Calculated properties

Calculations on the reaction [C4H9S]* + ZnEt2 → Et* + [C4H9S]ZnEt (ZnEt2 = diethylzinc) at a full inhibitor layer of butanethiol (bound by BuSH + OH* → C4H9S* + H2O; 3.3 per nm²) on a-HfO$_2$ with an OH site density of 6.7 sites/nm² (lateral cell area 1.19 nm², under 10 Pa of gas) with transition-state theory on rev-vdW-DF2//r2SCAN+rVV10 (remark: not checked against measurements; from a constrained structure, not a true saddle; one patch of a glass that a learned potential made; the constraint may raise the top; with estimated vibrations) yield a log10 of the surface reaction rate constant relative to the adsorbed state, k in s⁻¹, T = 250 °C of 5.4. Calculations on the reaction HfCp2Me2 → C12H15Hf* + H* (by C-H scission; HfCp2Me2 = bis(cyclopentadienyl)dimethylhafnium) at a full inhibitor layer of bis(dimethylamino)dimethylsilane (bound by SiMe2(NMe2)2 → SiC6H17N2* + ½ H2; 1.9 per nm²), less one molecule per cell, on clean ruthenium (0001) surface (surface cell area 1.57 nm²) with optB88-vdW//r2SCAN+rVV10 (remark: not checked against measurements) yield a ΔE$_{TS}$ (vs. separated reactants) of -0.78 eV, an activation energy from the adsorbed state of 0.44 eV, a change in transition-state energy on inhibition, inhibited minus uninhibited, most favourable site on each surface of 0.19 eV and an energy change of reaction from isolated reactants to adsorbed products of -1.55 eV. Calculations on HfCl4 adsorbed on a full inhibitor layer of butanethiol (bound by BuSH → C4H9S* + ½ H2; 5.3 per nm²), less one molecule per cell, on W(110), with half a layer of O in threefold hollows (2×1) (1.70 nm² cell, gas at 10 Pa) with transition-state theory on r2SCAN+rVV10 (remark: not checked against measurements; the adsorbed precursor has a lower state, perhaps behind a barrier; the reference layer relaxed to a lower form; with estimated vibrations) yield a lg θ$_{eq}$ for molecular adsorption at 250 °C, with no reactions considered of -8.5. With r2SCAN+rVV10, we obtain for the reaction Mo(CO)6 → Mo(CO)5* + CO* at a full inhibitor layer of trimethoxy(phenyl)silane (bound by SiPh(OMe)3 → SiC8H11O2* + CH3O*; 1.1 per nm²) on TiN (100), bare (surface cell area 1.78 nm²) (remark: not checked against measurements; from a constrained structure, not a true saddle) a ΔE$_{TS}$ (vs. separated reactants) of -1.38 eV and a change in transition-state energy on inhibition, inhibited minus uninhibited, most favourable site on each surface of -0.29 eV.